Computed values

crystal; symmetry; case; functional; remark; result
wurtzite-type GaN with zinc substituted on 25% and tungsten on 8.33% of the cation sites; -; zero stress, one Ga32Zn12W4N48 special quasirandom structure (SQS); r²SCAN+rVV10; the gap is narrow, which makes responses unsure; "mean Born effective charge of nitrogen at right angles to the c axis -2.61 e; average cc component of the Born effective charge tensor of N -2.78 e"
gaseous Rh(O2CH)2; -; name: bis(formato)rhodium; ωB97M-V//ωB97X-D3(BJ); -; ΔE for anion relaxation from the neutral equilibrium structure -0.10 eV
N on O's site in amorphous Ga-Zn oxide (Ga:Zn = 2:1); -; at an O site originally bonded to Ga at 1.86 Å, Ga at 1.92 Å, Ga at 2.02 Å; DFT-HSE06; "a learned potential made the glass; not checked against measurements, and a related check on crystals missed; one site in one model"; "V_O filling energy per ½N2 (charge 0 vacant, -1 occupied, ε_F at the CBM, negative if energy is released) -0.92 eV; V_O filling energy per ½N2 (charge +2 vacant, -1 occupied, ε_F at the CBM, negative if energy is released) -1.31 eV"
Si4O5N2 glass; -; reaction Si-N + HF → Si-F + H-N of one molecule with one Si-N bond, reaction at one 1.84 Å bond selected for a low product state, where the attacked Si has 3 O and 1 N ligands and the departing N binds 3 Si at 110° and 142° to that bond; r²SCAN+rVV10; a learned potential made the glass; "ZPE correction to the energy of the reactant complex (relative to the isolated molecule and pristine glass) 0.08 eV; change in zero-point energy on reaction (from the free molecule and the empty glass) 0.15 eV"
amorphous In-Ga-Zn-O (In:Ga:Zn = 3:1:2); -; "O atom (bonded to 2 In and 1 Zn; to 3 In and 1 Zn without the defect; 2.74 Å from the defect) at interstitial H (charge +1; as a hydroxyl; nearest metals Zn at 2.5 Å, Ga at 2.5 Å, In at 2.6 Å, In at 2.8 Å and In at 2.9 Å)"; LAK on r²SCAN geometries; "such values missed their lab check; a learned potential made the glass"; C_Q(¹⁷O) 5.16 MHz
amorphous Al2O3 with 7.2 OH/nm²; -; reaction OH* + AcOH → OAc* + H2O (AcOH = acetic acid), 1.11 nm² surface unit cell, gas-phase pressure of 10 Pa; transition-state theory on ωB97M-V//r²SCAN+rVV10; "r2SCAN+rVV10 missed its lab check on sticking probabilities; includes a surface proton's move; one patch of a glass that a learned potential made; the slab has a lower form; with estimated vibrations"; "Arrhenius activation energy referenced to the adsorbed state at 250 °C 0.60 eV; common logarithm of the forward reaction rate coefficient (per second, from the adsorbed state) at 250 °C 7.6"
surface dissociation step AlFI* + * → AlI* + F* on Al/Ni-terminated NiAl(110); -; -; harmonic transition-state theory on rev-vdW-DF2; this method missed its lab check on barriers; "log10 k_f(200 °C) in s⁻¹ 5.1; log10 k_f(300 °C) in s⁻¹ 6.5; log10 k_f(400 °C) in s⁻¹ 7.4; log₁₀(k_−1/s⁻¹), reverse step, per site with θ = 1 for each reacting adsorbate, T = 300 °C 12.4"
amorphous In-Ga-Zn-O (In:Ga:Zn = 1:3:6); -; "In atom (neighbours O at 2.07, 2.12, 2.15, 2.30 and 2.34 Å; H at 2.05 Å; nearest metal Zn at 3.04 Å; 2.05 Å from the defect) at an O vacancy holding one H (charge 0; as H on metal; the missing O was bonded to 1 In, 1 Ga and 2 Zn; nearest metals Zn at 1.7 Å, Zn at 1.9 Å, Ga at 2.2 Å, In at 2.3 Å and Zn at 2.8 Å)"; DFT-r2SCAN; "not checked against measurements; a learned potential made the glass; it may ionize in a larger cell; this method's Ga and In couplings were 30 to 70% too small in two measured radicals; the isotropic part lacks core polarization; this form is never the stable one in HSE06"; "A_iso(¹¹⁵In) 155 MHz; smallest-magnitude principal value of the ¹¹⁵In hyperfine tensor 145 MHz; principal value of A(¹¹⁵In) with the second-largest magnitude 147 MHz; principal ¹¹⁵In hyperfine coupling constant of greatest magnitude 172 MHz"
β-Si3N4 (0001) slab with 6.0 surface NH2 and 6.0 surface NH per square nanometer; -; etch step (*N)2(*NH)Si(CF3) + H2O(g) → (*N)2Si(CF3)(OH) + *NH2 (H2O breaking the Si-N back bond (to *NH)), simulation cell with a 1.50 nm² cross-section parallel to the surface; r²SCAN+rVV10; -; "zero-point energy contribution to the activation energy from the adsorbed state -0.01 eV; zero-point vibrational energy correction to the TS energy, with separated reactants as the zero of energy 0.09 eV; zero-point correction to the adsorption energy before reaction 0.1 eV; zero-point correction to ΔE_r, infinitely separated reactants to product 0.10 eV"
SiCl3OH adsorbate on the silicon-terminated (112) face of tetragonal-phase MoSi2; -; -; optB88-vdW//rev-vdW-DF2; the same calculation in rev-vdW-DF2 missed its lab check; "adsorption energy, with more negative values meaning stronger binding -0.64 eV; formation energy with H2O(g), SiH4(g), HCl(g) and H2(g) as reference species -4.04 eV"
Ir(111) with a quarter monolayer of O adsorbed at fcc hollows in a (2×2) pattern; -; "C atom (bonded to 3 H and C; one of 2 alike) of intact adsorbed iPrOH, coverage = 0.98/nm2"; PBEsol ΔSCF on r²SCAN+rVV10 geometries; the hole is probably overscreened in this small cell; C 1s XPS peak position on a Fermi-referenced binding-energy scale calibrated with one measured line 284.77 eV
gaseous dmp; -; name: 3-dimethylaminopropyl radical; binary-encounter-Bethe (BEB) theory on Hartree-Fock orbitals with an ωB97M-V threshold; not checked against measurements; "total ionization cross section at an incident electron energy of 8 eV 0.00278 Å²; total ionization cross section at an incident electron energy of 10 eV 0.262 Å²; total ionization cross section at an incident electron energy of 12 eV 0.717 Å²; total ionization cross section at an incident electron energy of 15 eV 1.78 Å²; total ionization cross section at an incident electron energy of 20 eV 4.95 Å²; total ionization cross section at an incident electron energy of 30 eV 10.0 Å²"
Σ57 (558)[1-10] symmetric tilt grain boundary in bcc Mo; -; -; r²SCAN + Landauer transport; "this method missed its lab check; may not be converged"; "RA product 0.699 fΩ m²; mean probability of electron backscattering at the interface 45.7 %; Landauer–Büttiker conductance per unit area 0.6527 ×10¹⁵ S/m²"
electron-impact ion-pair formation from gas-phase TaOF2 giving TaOF⁺ and F⁻; -; -; B2GP-PLYP-D3(BJ)//ωB97X-D3(BJ); not checked against measurements; 0 K thermochemical limit for the reaction 11.42 eV
methylated amorphous SiO2 as a model for SiOCH, with 2.8 Si–CH3 nm⁻² and 1.4 OH nm⁻²; -; reaction O-H* + B2H6 → O-BH2* + BH3* + H2 (with further changes of bonds), cell footprint 1.45 nm²; r²SCAN+rVV10; "not checked against measurements; one patch of a glass that a learned potential made; the slab may have a lower form"; net reaction energy with reactants and products at infinite separation and the surface annealed 0.17 eV
tetragonal P42/nmc ZrO2 with Ge substituting 6.25% of the cations; -; coherent with the (111) plane of the polar phase at +3% biaxial strain, in its own most stable orientation, one SQS supercell (Zr30Ge2O64); r²SCAN+rVV10; the tetragonal cell is distorted, and is tetragonal only on average; "volumetric mass density 5.873 g/cm³; effective IR-active phonon frequency 244 cm⁻¹"
gaseous Ti(NMe2)(OH)2; -; name: (dimethylamido)dihydroxotitanium; ωB97M-V//ωB97X-D3(BJ); not checked against measurements; "vertical ionization energy 6.86 eV; adiabatic ionization energy 6.65 eV"
a-InGaZnO4 (cooling rate 3 K/ps); -; "O atom (neighbours Ga at 1.81 Å (which has 3 O), Zn at 1.96 Å (4 O), In at 2.20 Å (5 O); 1.99 Å from the defect) at an O vacancy (charge +1; the missing O was bonded to 3 Ga; nearest metals Ga at 1.8 Å, Ga at 2.0 Å, Ga at 2.4 Å, Ga at 2.8 Å and Zn at 3.4 Å)"; HSE06 on r²SCAN geometries; "a learned potential made the glass; this form is never the stable one in HSE06"; "s-orbital spin population in the atom's PAW sphere 0.004 electrons; p-orbital spin population in the atom's PAW sphere 0.075 electrons"
gaseous SF4Cl⁺; -; singlet, cation of: chlorotetrafluorosulfur; ωB97X-D3(BJ); -; "shortest S–F bond length (central atom to ligand) 1.510 Å; maximum S–F distance (central atom to ligand) 1.554 Å; distance between the sulfur and chlorine atoms 1.928 Å; Cl-S-F bond angle (min.) 91 °; largest chlorine–sulfur–fluorine bond angle 122 °; minimum F-S-F angle 89 °"
gaseous InH2(NEtMe); -; name: (ethylmethylamido)dihydridoindium; PBE0-D3(BJ)//ωB97X-D3(BJ); not checked against measurements; "vertical ionization energy 7.67 eV; adiabatic ionization energy 7.15 eV; adiabatic electron affinity 0.49 eV; vertical detachment energy of the anion 1.19 eV"
Ru2Si; Pnma; r2SCAN structure, axes b < a < c; r²SCAN + Boltzmann transport with a constant mean free path; not checked against measurements; "three-axis-averaged transverse orbital Δρ/ρ(0) at Bℓ = 100 T nm (ℓ the mean free path) 1.7 %; three-axis-averaged transverse orbital Δρ/ρ(0) at Bℓ = 1000 T nm (ℓ the mean free path) 37 %; orbital Δρ/ρ (B ∥ I, three-axis average, Bℓ = 100 T nm) 0.77 %; orbital Δρ/ρ (B ∥ I, three-axis average, Bℓ = 1000 T nm) 16 %"
bare Rh(111); -; "F atom (bonded to 3 Rh of the surface; one of 2 alike) of reacted ClF3 (split into Cl (on Rh) and 3 × F (on Rh)), coverage 1.01 per nm²"; r²SCAN ΔSCF on r²SCAN+rVV10 geometries; "not checked against measurements; other products may be lower"; "ΔE_B(F 1s) vs. the mean for inequivalent Cl-bound F in ClF3(g) after adding the work function Φ of the adsorbate-free surface -5.41 eV; initial-state part of the F 1s shift (relative to F bonded to Cl in gaseous ClF3, the mean over its unlike such atoms, after adding the adsorbate-free surface's work function) -1.70 eV; final-state (screening) part of the F 1s shift (relative to F bonded to Cl in gaseous ClF3, the mean over its unlike such atoms, after adding the adsorbate-free surface's work function) -3.71 eV"
gaseous AlCl(OiPr)⁺; -; singlet, rearranged, cation of: chloro(isopropoxo)aluminium; ωB97X-D3(BJ); -; zero-point vibrational energy 2.730 eV
AlN(0001) surface terminated by NH2 on three quarters of the top Al and by NH3 on the remaining quarter; -; aniline adsorbed, 1.00 nm² surface unit cell, gas-phase pressure of 10 Pa; transition-state theory on optB88-vdW//r²SCAN+rVV10; "not checked against measurements; the polar slab has an unscreened field"; log10(equilibrium coverage) of the molecularly adsorbed species at 250 °C, as a fraction of sites and with reactions neglected -6.2